| Compound | Case | Theory | Remark | Core-electron binding energy shift ΔCEBE of O 1s from the O mean in the defect-free film [eV] |
|---|---|---|---|---|
| non-crystalline InGaZnO4 formed by cooling at 3 kelvin per picosecond | O atom (of a hydroxyl; neighbours In at 2.19 Å (which has 5 O), In at 2.19 Å (6 O), In at 2.30 Å (5 O); H at 0.974 Å; 0.97 Å from the defect) at an O vacancy holding two H (charge +2; as one H on metal and a hydroxyl; the missing O was bonded to 2 In and 1 Zn; nearest metals In at 2.1 Å, Zn at 2.1 Å, In at 2.2 Å, Ga at 2.9 Å and Zn at 3.4 Å) | HSE06 ΔSCF on r2SCAN geometries | a learned potential made the glass; without the cell's charged background, about 0.2 eV higher per unit of positive charge | 1.76 |